Calculated properties

SnGeSi2O8 (Pmmm) by DFT (PBEsol) → hole effective mass (harmonic mean over directions) 1.426 mₑ, modulus of rigidity (Hill average) 137.2 GPa, Young's modulus (Voigt–Reuss–Hill average) 346.5 GPa, ω_max(Γ) of the simulation cell 908.2 cm^-1, Poisson's ratio (Voigt–Reuss–Hill average) 0.263, longitudinal sound velocity vl (polycrystalline) 8.779 km/s
LaLuZr2O7 (Imma) by PW91 (remark: doubtful) → hole effective mass (harmonic mean over directions) 1.341 mₑ
MgZnSnGeO6 (R3) by DFT (r2SCAN) → hole effective mass (harmonic mean over directions) 2.267 mₑ
Cd2HfTiO6 (R3) by DFT (PBEsol) → hole effective mass (harmonic mean over directions) 1.901 mₑ, modulus of rigidity (Hill average) 75.12 GPa, Young's modulus (Voigt–Reuss–Hill average) 197.7 GPa, ω_max(Γ) of the simulation cell 769.0 cm^-1, energy of mixing ΔE_mix (reference states: CdHfO3 and CdTiO3, both in space group R3c) 9.495 meV/atom, Poisson's ratio (Voigt–Reuss–Hill average) 0.316
YGaO3 (R-3c) by DFT (PBE) → hole effective mass (harmonic mean over directions) 1.186 mₑ, ω_max(Γ) of the simulation cell 671.4 cm^-1
Zr3Se2S4, sheet by GFN1-xTB (tight binding) (remark: doubtful) → hole effective mass (harmonic mean over directions) 1.653 mₑ
ordered MoS0.5Se1.5 (P21/m) by optB86b-vdW → hole effective mass (harmonic mean over directions) 0.922 mₑ
WSSe (P-3m1), two-dimensional structure, 2 layers by r²SCAN+D3(BJ) → hole effective mass (harmonic mean over directions) 0.782 mₑ
ordered GeS0.5Se0.5 (P21/m) by GLLB-SC (remark: doubtful) → hole effective mass (harmonic mean over directions) 0.528 mₑ
Na6AsPS8 (P-4) by DFT (PBEsol) → hole effective mass (harmonic mean over directions) 0.974 mₑ, ω_max(Γ) of the simulation cell 530.0 cm^-1
Hf2TeSO10 (Pmc21) by RPBE (remark: doubtful) → hole effective mass (harmonic mean over directions) 2.017 mₑ
YTaO4 (P21) by DFT (PBEsol) → hole effective mass (harmonic mean over directions) 1.880 mₑ
Al3In2GaTe2Se4, sheet by DFT-LDA → hole effective mass (harmonic mean over directions) 2.025 mₑ, enthalpy of mixing from the two-dimensional end members In5GaTe2Se4 and Al5GaTe2Se4 of the same structure type -6.209 meV/atom
In2AlGaO6 (R3) by RPBE → hole effective mass (harmonic mean over directions) 1.718 mₑ
InAlO3 (R3c) by DFT (PBEsol) → hole effective mass (harmonic mean over directions) 2.707 mₑ, modulus of rigidity (Hill average) 101.8 GPa, Young's modulus (Voigt–Reuss–Hill average) 257.2 GPa, stiffness matrix element C11 376.0 GPa, stiffness matrix element C12 155.3 GPa
hexagonal molybdenum(IV) telluride, two-dimensional structure, 1 layer by GLLB-SC → hole effective mass (harmonic mean over directions) 0.663 mₑ